[LDA on r2SCAN+rVV10 geometries] substrate-free ultrathin film of anatase-type TiO2 (parent space group I41/amd, (001) orientation, 6 cation layers), (2×2) surface cell of 57 Å², 3 HF adsorbed per side (remark: not checked against measurements; these methods wrongly put other TiO2 phases below rutile): E_rel (refs. bulk P42/mnm rutile and free HF, 0 K) = -140.3 meV per cation, bulk energy difference ΔE (parent crystal minus P42/mnm rutile) = -35.8 meV per cation